Simulation summary

compound & case & functional & remark & result \\
\hline
missing As atom near the Al$_{2}$O$_{3}$/In$_{0.5}$Ga$_{0.5}$As(001) interface, As-terminated on the In$_{0.5}$Ga$_{0.5}$As side & distance into In$_{0.5}$Ga$_{0.5}$As from interface 1 of 6.8 Å, interface 1 being the upper (001) face of In$_{0.5}$Ga$_{0.5}$As with As termination, against Al$_{2}$O$_{3}$, neighbours 2 Ga + 2 In & DFT (r2SCAN) & one site in one model; one charge is only metastable; the defect moves or rebonds away from this site; includes a wider rearrangement of the stack; not converged with the cell's size; the same calculation in HSE06 missed its lab check & E$_{t}$ − E$_{v}$ (-2/-3), In$_{0.5}$Ga$_{0.5}$As 0.51 eV \\
In-on-P substitution close to the interface of a pseudomorphic In$_{0.5}$Ga$_{0.5}$As layer on InP(001) & depth 8.1 Å in InP from interface 1, 4 In nearest neighbours & hybrid DFT (HSE06) & one site in one model; this method missed its lab check & E$_{t}$ − E$_{v}$ (+1/0), In$_{0.5}$Ga$_{0.5}$As 0.14 eV; CTL (+1/0) depth below the In$_{0.5}$Ga$_{0.5}$As CBM 0.37 eV; E$_{t}$ − E$_{v}$ (+1/0), InP 0.60 eV; CTL (+1/0) depth below the InP CBM 0.72 eV; E$_{t}$ − E$_{v}$ (0/-1), In$_{0.5}$Ga$_{0.5}$As 0.47 eV; CTL (0/-1) depth below the In$_{0.5}$Ga$_{0.5}$As CBM 0.05 eV \\